Simulation summary

Formula, System, Theory, Remark, "Removal energy (at the easiest site found, with any ligands taken from the surface) [eV]"
"Si0.5Ge0.5(100)-(2×1), each dimer atom carrying one H, after 3.3 HF per nm² have adsorbed", "removal of one surface atom as SiF4(g), A = 1.23 nm² per surface cell", rev-vdW-DF2//r²SCAN+rVV10, "not checked against measurements; a rebuilt layer, which a real surface needn't reach; an upper bound; one random arrangement of the alloy", 1.37